compound  symmetry  system  theory  volume [Å³/atom]
pyrochlore Tm2Sn2O7  -  -  r²SCAN  12.4
Na9(N3)Cl8  C2/m  -  r²SCAN  20.8
La2CuNbO6  P2_1/c  -  r²SCAN  13.7
L12 Pt3Cd  -  -  PBE  16.4
SrLuCuSe3  Cmcm  -  r2SCAN+rVV10  23.3
Rh2GeSb  Pmn21  no spin  r²SCAN  16.9
PrBiOSe2  P4/nmm  -  r2SCAN+rVV10  24.6
TlGaO2  R32  -  r2SCAN+rVV10  15.3